MS2 run on CaMg8Rh4 (I4/mmm) (remark: doubtful: the average over energy may be far from the value at the Fermi level itself, and can even change the other way) finished: DOS near EF (about ±0.4 eV) = 0.485 states/eV per atom
DFT (PBEsol) run on Ge3Si2C (P3m1), Al substituting for Si (site 1 of 2), 1 in 18 finished: DOS near EF (about ±0.4 eV) = 0.113 states/eV per atom
BEEF-vdW run on purple gold (AuAl2), rhodium substitutional on aluminum, on 1 of 32 sublattice sites (remark: doubtful) finished: DOS near EF (about ±0.4 eV) = 0.352 states/eV per atom
HSE12s run on Fe5Pt4Ni4 (P-1), Ga substituting for Fe (next to 4 Fe, 3 Ni and 5 Pt), 1 in 10 finished: DOS near EF (about ±0.4 eV) = 0.275 states/eV per atom, spin polarization P close to the Fermi level = -20.28 %, total spin moment per cell = 40.64 Bohr magnetons, largest local magnetic moment (spin contribution) = 3.648 Bohr magnetons